Computed values

| Crystal | System | Method | Remark | Potential energy relative to the slab at rest and the projectile at infinity [eV] |
|---|---|---|---|---|
| initially bare TiN(100), after 5.6 exchanges per nm² of N for O | one impact of a neutral 25 eV Ar atom, incident along the normal, on a line that passes 1.02 Å from O at the top and 1.35 Å from Ti 0.2 Å below the top, slab at 0 K, at the moment of the greatest force on the projectile | r2SCAN+rVV10 on r2SCAN geometries | not checked against measurements; one trajectory, not a mean | 11.90 |